Computed values

r2SCAN+U run on Ba2Cu2PtO6 (space group Cm) finished: largest local spin moment inside an integration sphere = 0.49 Bohr magnetons
DFT-r2SCAN run on rhombohedral ordered Hf0.75Zr0.25Rh (space group R-3m) finished: ρλ along the worst axis = 13.0 ×10⁻¹⁶ Ω m²
DFT-r2SCAN run on orthorhombic Sr2Ir5Ge4 (space group Fmmm) finished: average net Bader charge per Sr atom = 1.44 e, average net Bader charge per Ir atom = -0.86 e, average net Bader charge per Ge atom = 0.35 e
r2SCAN with spin–orbit coupling run on monoclinic KGaTi2O6 (space group C2/c) finished: energy separation of the spin-split valence bands = 0.00 meV, coefficient α of the SOC-induced valence-band spin splitting = 0.00 eV Å, magnitude of the conduction-band spin splitting = 0.00 meV, SOC-induced spin-splitting parameter α (conduction band) = 0.00 eV Å
DFT-r2SCAN run on tetragonal Y2Co3IrP4 (space group P-4m2), 193Ir Mössbauer spectrum finished: Ir isomer shift δ (vs. Ir metal) = -0.31 mm/s
r2SCAN+rVV10 run on hexagonal CaAuBi (space group P63mc) finished: density of electronic states at εF = 0.046 per eV per atom
DFT-r2SCAN run on trigonal Ba3ScSb2O9 (space group P-3m1) finished: reflectivity (450 nm) = 12 %, reflectivity (550 nm) = 10 %, reflectivity (633 nm) = 13 %, reflectivity (650 nm) = 14 %
DFT-r2SCAN run on PtZnIn (space group P-62m) finished: number of electrons in occupied 5d states per Pt atom = 9.2, platinum 5d band centre (filled states only, Fermi level at zero) = -3.65 eV, number of electrons in occupied 3d states per Zn atom = 10, zinc 3d band centre (filled states only, Fermi level at zero) = -7.56 eV, number of electrons in occupied 5s states per In atom = 1.3, indium 5s band centre (filled states only, Fermi level at zero) = -6.01 eV
DFT-r2SCAN run on ThHfCo2H6 (space group R-3m) finished: ε2 at 3 eV excluding the intraband (Drude) term = 11, ε2 at 5 eV excluding the intraband (Drude) term = 7.3
DFT-r2SCAN run on VCo6Ga5 (space group Cmmm) finished: ρλ along the worst axis = 30.0 ×10⁻¹⁶ Ω m²
DFT-r2SCAN run on orthorhombic La3Ag2Al9 (space group Immm) finished: L* value = 82, color coordinate a* = -1, yellowness (b*) = 1, chroma C* = 1
DFT-r2SCAN run on Ba2Pt2Ge (space group C2/c) finished: computed energy gap including spin-orbit interaction = 0.00 eV
r2SCAN+U+rVV10 run on monoclinic V3SI7 (space group Cm) finished: formation energy per atom = -0.6 eV/atom
DFT-r2SCAN run on Mg4IrPtSn2 (space group P-6m2) finished: density of electronic states at εF = 0.16 per eV per atom
r2SCAN+rVV10 run on Na2Ir(OH)6 (space group P-1) finished: elastic tensor component C45 = -3.2 GPa, elastic tensor component C46 = 0.2 GPa, elastic tensor component C56 = 0.6 GPa
DFT-r2SCAN run on tetragonal SrFeRuGe2 (space group I-4m2) finished: site-resolved magnetic moment (Fe) = 2.61 Bohr magnetons, site-resolved magnetic moment (Ru) = 0.03 Bohr magnetons, site-resolved magnetic moment (Ge) = -0.05 Bohr magnetons
DFT-r2SCAN run on tetragonal Mn2NiRhN (space group P4/mmm) finished: NN Ni–N separation = 1.88 Å, NN Mn–N separation = 1.96 Å, NN Mn–Rh separation = 2.71 Å
r2SCAN+U run on trigonal HgMnTeO6 (space group P312) finished: convex hull distance ΔE_hull = 0.0 meV atom⁻¹, calculated density = 7.17 g/cc, energy of formation including the spin-orbit interaction = -1.254 eV/atom
DFT-r2SCAN run on orthorhombic Pt5Cu7 (space group C222) finished: ε2 at 0.5 eV excluding the intraband (Drude) term = 91, ε2 at 0.75 eV excluding the intraband (Drude) term = 67, ε2 at 1 eV excluding the intraband (Drude) term = 59, ε2 at 1.25 eV excluding the intraband (Drude) term = 44, ε2 at 1.5 eV excluding the intraband (Drude) term = 34, ε2 at 2 eV excluding the intraband (Drude) term = 21
DFT-r2SCAN run on tetragonal TaRuAu (space group I4mm) finished: solar absorptivity of the opaque material = 45 %, luminous transmittance of a 10 nm thick film = 11 %, hyperbolic window width = 0.00 eV, mean interband ε″ (800–2500 nm) = 25
DFT-r2SCAN run on tetragonal TiPdBi (space group I4/mmm) (remark: metallic, and in good metals electrons carry most of the heat) finished: ratio of bulk modulus to shear modulus = 3.47, speed of longitudinal sound waves = 3.53 km s⁻¹, sound velocity vT (shear mode) = 1.61 km s⁻¹, mean sound speed = 1.82 km s⁻¹, θD = 198 K, lower limit of lattice thermal conductivity = 0.51 W/mK
DFT-r2SCAN run on rhombohedral LaRhP2 (space group R-3m) finished: volume-normalised absorption cross-section of a small spherical particle in water over 400–700 nm = 12 μm²/μm³, volume-normalised absorption cross-section of a small spherical particle in water over 700–1350 nm = 3.8 μm²/μm³
r2SCAN+rVV10 run on rhombohedral Cs4Ce3NdS8 (space group R-3m) finished: electron effective mass in the ab plane = 0.68 m₀, me* along c = 0.70 m₀
r2SCAN+U run on orthorhombic SrLaTiO4 (space group Aem2) finished: effective mass of electrons = 1.10 m₀